## barium strontium calcium selenide (BaSr₂CaSe₄) [Cmmm], +1.5% biaxial strain in the (010) plane
DFT (PBEsol) results
V/N: 31 A^3/atom